DFT results

Task: estimate the r2SCAN+rVV10 result for Al$_2$CdSiAs$_4$ (I$\bar{4}$).
Answer: density 4.42 g/cm^3, ΔE vs. competing phases 35 meV per atom and cohesive energy E$_c$ 3.60 eV per atom